Calculated properties

According to r²SCAN, PdTeSe (space group P3m1) has a volume of 22.5 Å³/atom. According to r²SCAN, YScTa2O8 (space group P2) has an energy of mixing from ScTaO4 and YTaO4 in the P2/c structure of 20.82 meV/atom. At the PBEsol level, Fe substituting for Ti in cubic SrTiO3 (space group Pm-3m) (1 in 8) (remark: doubtful: the run may have ended in a false, metastable or unconverged electronic or spin state) shows a substitution energy of 6.35 eV. According to MS2, OsFe3B4 (space group Pm) (remark: doubtful: it includes the strain energy of another functional's geometry) has a formation energy of -0.15 eV/atom. At the rVV10 level, a sheet of TiSnSe4 (space group P2/m) (4 layers) shows a work function of 5.83 eV. According to PBE+U, a (001) slab of tetragonal scheelite BiVO<sub>4</sub> (d<sub>slab</sub> = 8.7 Å) has an ionization energy of 7.03 eV. According to PBE+D3(BJ), a Ge<sub>Al</sub> center in alpha-CaAlF<sub>5</sub> (1/4 substitution) has a net spin moment of the cell of 1 μB and a largest spin moment on one atom of 0.857 μB. At the PBE level, an Al<sub>Zn</sub> center (site 3 of 3) in Zn<sub>4</sub>GeSi<sub>3</sub>N<sub>8</sub> (space group P-4) (1/8 substitution) shows a theoretical widest gap near the Fermi level of 2.836 eV and a theoretical gap between filled and empty levels of 0.000 eV. According to PBEsol, a (110) slab of c-BP (d<sub>slab</sub> = 6.4 Å) has an electron affinity of 5.23 eV. At the r²SCAN level, a Se<sub>As</sub> center in cubic AlAs (1/16 substitution) shows a lattice constant a of 5.673 Å, a mean distance from the doped site to its 4 nearest neighbours of 2.563 Å and a change in volume per atom of -0.182 %. At the PBEsol level, a (001) slab of Ta<sub>2</sub>TiC<sub>3</sub> (space group Immm) (d<sub>slab</sub> = 18.8 Å) (remark: doubtful: it includes the strain energy of another functional's geometry) shows a surface energy of 4.13 J/m2. According to PBE, the (11-20) surface of α-NiS (space group P63/mmc) (6.8 Å film) has a work function of 4.95 eV. At the HSE03 level, AlBiO<sub>3</sub> (space group R-3) shows a theoretical smallest direct gap of 4.329 eV. At the HSE06@PBE level, the (110) surface of SiO2 (space group I-4) (12.5 Å film) shows a theoretical band gap of 5.54 eV. As measured, bulk SiO2 (amorphous, fused silica) has a band gap of 9.0 eV (298 K). At the PBE level, a (110) slab of RuAl<sub>2</sub> (space group I4/mmm) (d<sub>slab</sub> = 4.5 Å) shows a surface energy of 1.73 J/m2. According to PBEsol, the (0001) surface of Sc2O3 (space group R-3c) (9.4 Å film) has a surface energy of 1.32 J/m2.